{"formula": "P63mc 4H-SiC with 2.08% Ga occupancy of the C sublattice (1.0×10²¹ cm⁻³)", "case": "dopants: neutral and periodic, site: hexagonal, neighbors: 4 Si, lattice: undoped r2SCAN, site symmetry: 3m, SOC: off", "xc": "LAK on r2SCAN geometries", "remark": "not checked against measurements; another form is close in energy, and other methods may prefer it; the valence band edge is ill-defined", "calculated mean energy of the second-lowest minority-spin Ga p level in the gap (above the valence band edge) [eV]": 1.18, "calculated bottom of the second-lowest minority-spin Ga p level in the gap (above the valence band edge) [eV]": 1.10, "calculated top of the second-lowest minority-spin Ga p level in the gap (above the valence band edge) [eV]": 1.26, "filling of the second-lowest minority-spin Ga p level in the gap [%]": 50, "share on Ga of the second-lowest minority-spin Ga p level in the gap [%]": 31}